Simulation summary

Calculations on HfTi5Cr6Ge6 [Amm2] with r²SCAN yield a B0 of 120 GPa.

Calculations on RbCr2OsO6 [P6322] with r2SCAN+U yield a B0 of 58 GPa.

With r²SCAN, we obtain for GdFe3Si2 [P6/mmm] a B0 of 134 GPa.

Calculations on Sc2FeRh5B2 [P4/mbm] with r²SCAN yield a B0 of 213 GPa.

Calculations on SrAg2F4 [P4/mmm] with r2SCAN+rVV10 yield a B0 of 81 GPa.

With r²SCAN, we obtain for LaAlSi2 [P3m1] a B0 of 77 GPa.

Calculations on Bi3SbPo2Te4 [R-3m] with r2SCAN+rVV10 yield a B0 of 30 GPa.

With r²SCAN, we obtain for Co3Pt2Cu3 [P4mm] a B0 of 194 GPa.